First-principles data

Compound  Symmetry  System  Method  Remark  Result
(112̄0)-oriented hexagonal CaLaNi₄Ge₂ surface  P6̄m2, no. 187  10.2 Å film  PBEsol  -  work function 3.76 eV
(112̄0)-oriented trigonal BaMgBiH surface  P3m1, no. 156  9.6 Å film  r²SCAN  -  electron affinity 2.47 eV
tetragonal Co₂PdSi₂  P4/mbm, no. 127  -  r²SCAN  -  lattice constant a 6.626 Å; lattice constant c 2.624 Å; density 8.084 g/cm³; mean distance to the nearest neighbour 2.377 Å; shortest distance between two atoms 2.341 Å
rhombohedral V₇Ni₆  R3̄m, no. 166  substitutional Fe on the vanadium site (6-fold site), 1 in 28  PBEsol  -  density of states within about 0.4 eV of the Fermi level 1.231 states/eV per atom
HfVGa  -  (100) thin film, about 9 Å thick (on the ordered crystal's own axes)  HSE06  -  calculated band gap 0.00 eV
(110)-oriented tetragonal ZnSnBi₂ surface  I4̄2d, no. 122  9.1 Å film  LDA  doubtful: it includes the strain energy of another functional's geometry  surface energy 0.50 J/m2
Ge5Si2C  Cmm2  neutral C vacancy, 32-atom cell  r2SCAN+SOC  doubtful: a label or description may not fit the structure that was computed  density of states within about 0.4 eV of the Fermi level 0.172 states/eV per atom
Co3Ni2O8  C2/m  (100) surface, 8.9 Å film  r2SCAN+rVV10  doubtful: it includes the strain energy of another functional's geometry  surface energy 1.18 J/m2
hexagonal La₃NiIn₃Ge₂  P6̄2m, no. 189  -  MACE-MPA-0 (machine-learned potential)  without LO-TO splitting  highest zone-center phonon 143 cm-1
(100)-oriented tetragonal Ba₂InO₃Cl surface  P4/nmm, no. 129  4.2 Å film  HISS  -  calculated band gap 3.84 eV
tetragonal Sr₂AgCu₃P₄  P4̄m2, no. 115  neutral vacant Cu site (5-fold site), 30-atom cell, from the pure elements  PET-MAD-S 1.6 (machine-learned potential)  -  formation energy 0.93 eV
Ti5TaC5  P-1  neutral O interstitial, 33-atom cell  TM  -  density of states within about 0.4 eV of the Fermi level 0.322 states/eV per atom
triclinic Mg₄Al₂Ta₂SeN₇  P1, no. 1  far pair  rMS-RPBEl  doubtful: it includes the strain energy of another functional's geometry  interaction energy of the pair (negative for attraction) -0.905 eV
monoclinic Sc₂PdPt₈Bi  Cm, no. 8  close pair  HISS  -  density of states within about 0.4 eV of the Fermi level 0.381 states/eV per atom
monoclinic MgCd₃Zn₂Te₆  Cm, no. 8  -  PBEsol  -  electron effective mass 0.09 m_e
monoclinic NaScAs₂O₇  C2, no. 5  substitutional Sn on the As site, 25% Sn  AK13  -  net spin moment of the cell 1 μB; largest spin moment on one atom 0.707 μB